a-La₂Si₂O₇, reaction La-O + CH3OH → La-OCH3 + H-O of one molecule with one La-O bond, one site picked for a low TS, d(La–O) = 2.36 Å, CN(attacked La) = 6 O, CN(leaving O) = 1 Si + 2 La, angles to the bond at O = 101°, 165° by transition-state theory on r2SCAN+rVV10 (remark: not checked against measurements; a learned potential made the glass; other bonds change too; may be several orders of magnitude too high; the search is unsure in glasses with a metal; no tunnelling or back reaction) → log₁₀ of the elementary-step rate constant in s⁻¹ once the molecule has reached the bond, at 25 °C 6.1, log10 of the reaction rate per bond in s⁻¹ at 25 °C, in equilibrium with the gas at 1 bar 6.1
in-diffusion of H at Si/Ti-terminated C54-TiSi₂(131), axes a < b < c, the most weakly bound atom of an adsorbed layer of 9.5 H atoms/nm² (7 per cell), with the others left on the surface, from its most stable site up to 2.15 Å deep to that 2.15 to 4.3 Å deep, no tunneling by RPBE + harmonic transition-state theory on rescaled rev-vdW-DF2 geometries and vibrations (remark: not checked against measurements) → log10 of the rate coefficient in 1/s at 200 °C 8.0, log10 of the rate coefficient in 1/s at 300 °C 8.8, log10 of the rate coefficient in 1/s at 400 °C 9.5
O penetration into Ti₅Si₃(0001) (Si/Ti termination), O overlayer of areal density 4.2 nm⁻² (2 atoms per cell), most weakly held atom penetrating from its optimal site on the surface to its optimal site no more than 2.15 Å beneath it, remainder left adsorbed by BEEF-vdW + harmonic transition-state theory on rescaled rev-vdW-DF2 geometries and vibrations (remark: not checked against measurements; the saddle leads to a state with another adatom moved) → log10 of the rate coefficient in 1/s at 200 °C -0.3, log10 of the rate coefficient in 1/s at 300 °C 2.0, log10 of the rate coefficient in 1/s at 400 °C 3.6
outward diffusion of C at the N-terminated ε-TaN(10-11) surface, 1.2 C atoms/nm², from its most stable site up to 2.15 Å deep to that on the surface by RPBE + harmonic transition-state theory on rescaled rev-vdW-DF2 geometries and vibrations (remark: not checked against measurements; a host atom moved far off its site; metastable, as a structure with a displaced host atom lies lower; rough, as the saddle is mainly a motion of other atoms) → log10 of the rate coefficient in 1/s at 200 °C 0.7, log10 of the rate coefficient in 1/s at 300 °C 2.8, log10 of the rate coefficient in 1/s at 400 °C 4.4